Calculated properties

* monoclinic ordered Ta0.5Nb0.5As0.5P0.5 (Cm, no. 8), uniaxial strain ∥ [010]: -2.4%: PBE energy relative to the unstrained structure 6.358 meV atom⁻¹, axial stress under uniaxial loading (tensile positive) -5.125 GPa
* monoclinic Pt3IrSi4 (Pm, no. 6), -1.5% biaxial strain parallel to (001): MACE-MPA-0 (machine-learned potential) energy relative to the unstrained structure 6.526 meV atom⁻¹, average in-plane stress (σxx + σyy)/2 (tensile > 0) -4.737 GPa
* Pb4S3Se (R-3m), -1.6% uniaxial strain along [0001]: LDA energy relative to the unstrained structure 1.030 meV atom⁻¹, axial stress under uniaxial loading (tensile positive) -0.860 GPa
* hexagonal niobium disilicide, -1.2% biaxial strain parallel to (0001): MACE-MPA-0 (machine-learned potential) energy relative to the unstrained structure 5.246 meV atom⁻¹, average in-plane stress (σxx + σyy)/2 (tensile > 0) -4.847 GPa
* monoclinic ordered Zr0.25Ti0.75O2 (Cm, no. 8), +2.4% biaxial strain parallel to (100): PET-OMat-S (machine-learned potential) energy relative to the unstrained structure 10.41 meV atom⁻¹, average in-plane stress (σxx + σyy)/2 (tensile > 0) 5.125 GPa
* monoclinic Ti3VO8 (Cm, no. 8), -2% biaxial strain parallel to (001): MACE-MPA-0+D3(BJ) (machine-learned potential) energy relative to the unstrained structure 8.351 meV atom⁻¹, average in-plane stress (σxx + σyy)/2 (tensile > 0) -5.591 GPa
* Pb2AlTaO6 (P4/mmm), +4.5% shear strain between [001] and [110]: PET-OMat-S+D3(BJ) (machine-learned potential) energy relative to the unstrained structure 8.502 meV atom⁻¹, shear stress component 4.898 GPa
* monoclinic ScInGa2O6 (Cm, no. 8), +1% biaxial strain parallel to (001): SevenNet-0+D3(BJ) (machine-learned potential) energy relative to the unstrained structure 1.451 meV atom⁻¹, average in-plane stress (σxx + σyy)/2 (tensile > 0) 1.903 GPa
* tetragonal ordered Fe2Sb0.5As0.5 (P4mm, no. 99), -3.6% biaxial strain parallel to (110): PET-OMat-S (machine-learned potential) energy relative to the unstrained structure 22.80 meV atom⁻¹, average in-plane stress (σxx + σyy)/2 (tensile > 0) -6.762 GPa
* orthorhombic Mg7PbSe6Te2 (Amm2, no. 38), uniaxial strain ∥ [001]: +1.2%: PET-MAD-S 1.6 (machine-learned potential) energy relative to the unstrained structure 0.350 meV atom⁻¹, axial stress under uniaxial loading (tensile positive) 0.307 GPa
* hexagonal perovskite cesium magnesium chloride, -1.5% biaxial strain parallel to (0001): optB88-vdW energy relative to the unstrained structure 2.781 meV atom⁻¹, average in-plane stress (σxx + σyy)/2 (tensile > 0) -0.826 GPa
* ordered W0.5Mo0.5Te2, 2D sheet, biaxial in-plane strain ε = +2%: Stillinger-Weber (force field) energy relative to the unstrained structure 9.191 meV atom⁻¹, average in-plane stress (tensile positive) 1.928 N/m